rock-salt sodium hydride(001) surface, 16.8 Å thick by r2SCAN -> VBM depth below vacuum 4.43 eV
NaLi2Sc3N3Cl3(010) surface (Cm, no. 8), 5.0 Å thick by PBEsol -> VBM depth below vacuum 4.92 eV
CuPt-ordered GaAs0.5Sb0.5(11-20) surface (R3m, no. 160), 4.2 Å thick by LDA -> VBM depth below vacuum 5.16 eV
CsRbPtCl6(110) surface (F-43m, no. 216), 11.0 Å thick by PBEsol -> VBM depth below vacuum 6.77 eV
ordered GaP0.5As0.5(11-20) surface (P3m1, no. 156), 5.9 Å thick by PBEsol -> VBM depth below vacuum 5.46 eV
ordered In0.5Ga0.5Se, lead at the indium position (Pb_In) in a sheet, sublattice concentration 1/9 by HSE06 (remark: doubtful) -> VBM depth below vacuum 4.89 eV
HfSSe (P3m1, no. 156), nanosheet, 1L nanosheet by LDA (remark: doubtful) -> VBM depth below vacuum 6.10 eV
LiO4Br, selenium at the bromine position (Se_Br) in a sheet, sublattice concentration 1/4 by PBEsol -> VBM depth below vacuum 8.38 eV
InTeI, Sb substituting for Te in a sheet, 12.5% Sb by PBE (remark: doubtful) -> VBM depth below vacuum 5.81 eV
Pb4SnSe5(11-20) surface (R-3m, no. 166), 8.6 Å thick by r2SCAN -> VBM depth below vacuum 4.63 eV
MgPb3I8 (P2/m, no. 10), nanosheet, 1L nanosheet by PBEsol+D3 -> VBM depth below vacuum 6.16 eV
LaBiAl2O6 (I-42m), (100) surface, 10.7 Å film by LDA -> VBM depth below vacuum 6.41 eV
α-PbO2-type GeO2 (Pbcn), (100) surface, 6.5 Å film by LDA -> VBM depth below vacuum 8.69 eV
aluminum tantalate(110) surface (I41md, no. 109), 4.6 Å thick by PBE -> VBM depth below vacuum 8.01 eV
SnSi2Ge3(100) surface (I-4m2, no. 119), 6.1 Å layer with hydrogen surface passivation by PBE -> VBM depth below vacuum 4.52 eV
WMoS3Se (Pm), sheet, 1 layer by HSE06@PBE (remark: doubtful) -> VBM depth below vacuum 6.00 eV
Sb2SeTe2 (Cm, no. 8), nanosheet, 1L nanosheet by LDA (remark: doubtful) -> VBM depth below vacuum 5.37 eV
CuPt-ordered Ga0.5Al0.5As(11-20) surface (R3m, no. 160), 6.0 Å thick by PBE -> VBM depth below vacuum 5.16 eV
arsenic trioxide (Fdd2, no. 43), nanosheet, 1L nanosheet by PBE+D3(BJ) -> VBM depth below vacuum 6.07 eV
ordered In0.8Al0.2P(100) surface (I-4, no. 82), 13.9 Å thick by PBE+D3(BJ) -> VBM depth below vacuum 4.37 eV
SnGeSi(100) surface (Imm2, no. 44), 4.1 Å layer with hydrogen surface passivation by PBEsol -> VBM depth below vacuum 4.89 eV
Mg5S4Se (R3m), (11-20) surface, 6.0 Å film by r2SCAN -> VBM depth below vacuum 6.22 eV
Cs2Se3(100) surface (Cmc21, no. 36), 16.2 Å thick by PW91 -> VBM depth below vacuum 4.45 eV
orthorhombic tridymite (silica) (C2221, no. 20), (110) face, 4.4 Å thick by PBE -> VBM depth below vacuum 8.34 eV [experiment: SiO2 (amorphous): ionisation energy 9.4 eV]
zinc-blende copper(I) chloride(110) surface, 9.4 Å thick by PBEsol -> VBM depth below vacuum 5.25 eV
RbBSe3(001) surface (P21/c, no. 14), 8.9 Å thick by r2SCAN -> VBM depth below vacuum 4.80 eV
silver sulfide(010) surface (Cmcm, no. 63), 10.4 Å thick by PBEsol -> VBM depth below vacuum 5.74 eV
ordered TiNCl0.5Br0.5 (Pmm2, no. 25), nanosheet, 3 ML by HSE06 (remark: doubtful) -> VBM depth below vacuum 6.12 eV
yttrium niobate(001) surface (P2/c, no. 13), 7.9 Å thick by PBE0@PBE -> VBM depth below vacuum 8.78 eV
cesium chloride(110) surface (Pm-3m, no. 221), 16.8 Å thick by PBE -> VBM depth below vacuum 5.44 eV [experiment: CsCl (Pm-3m): ionisation energy 7.71 eV (photoelectric threshold)]
silver nitrite (Imm2, no. 44), nanosheet, 3 ML by optB86b-vdW -> VBM depth below vacuum 6.65 eV
ZrSSe (P3m1, no. 156), nanosheet, 2 ML by HSE06@PBE (remark: doubtful) -> VBM depth below vacuum 6.24 eV